Computed values

r²SCAN predicts that missing oxygen atom in a low-density amorphous InGaZnO₄ network of 5.53 g/cm³ (168-atom cell, configuration 6) (remark: a learned potential made the glass; not checked against measurements; the RPA puts such levels lower in energy; corrected for the glass's own relaxation) has a transition level below conduction band (+2/0, between each charge's most stable site) of -0.12 eV.